Computed values

compound, symmetry, theory, volume [Å³/atom]
monoclinic Y₆CN₂, C2/m, DFT-r2SCAN, 21.6